Calculated properties

## a free-standing (001) film of 6 cation layers cut from polar orthorhombic (Pca21) Hf0.5Zr0.5O2, polar axis c, Hf and Zr in alternate planes, 1×2 cell, with 1 × (F⁻ added on the positive face and O replaced by F on the negative face) per 53 Å² cell
r2SCAN+rVV10 results
remark: not checked against measurements
polar displacement in the film's middle as a share of the bulk's (along the bulk's direction): 59 %
polar displacement of the cations relative to the anions in the film's middle (in-plane magnitude): 0.014 Å
polar displacement of the cations relative to the anions in the film's middle (toward the positive face): 0.170 Å